DFT results

compound & symmetry & theory & result \\
\hline
Ir1 Mg3 & Pnma & r2SCAN meta-GGA & partial DOS of Ir 5d states at E_F per eV and Ir atom 0.31 \\
HfNi4Al & F-43m & r2SCAN meta-GGA & partial DOS of Hf 5d states at E_F per eV and Hf atom 0.33; partial DOS of Ni 3d states at E_F per eV and Ni atom 0.56; partial DOS of Al 3p states at E_F per eV and Al atom 0.46 \\
As1 Ba1 Mn2 N2 & P-1 & r2SCAN meta-GGA & partial DOS of Ba 5d states at E_F per eV and Ba atom 0.037; partial DOS of Mn 3d states at E_F per eV and Mn atom 0.16; partial DOS of As 4s states at E_F per eV and As atom 0.001; partial DOS of As 4p states at E_F per eV and As atom 0.11; partial DOS of N 2p states at E_F per eV and N atom 0.035 \\
Ge4 La2 Pd3 Pt1 & P-4m2 & r2SCAN meta-GGA & partial DOS of La 5d states at E_F per eV and La atom 0.77; partial DOS of La 4f states at E_F per eV and La atom 0.097; partial DOS of Pd 4d states at E_F per eV and Pd atom 0.29; partial DOS of Pt 5d states at E_F per eV and Pt atom 0.51; partial DOS of Ge 4s states at E_F per eV and Ge atom 0.057; partial DOS of Ge 4p states at E_F per eV and Ge atom 0.47 \\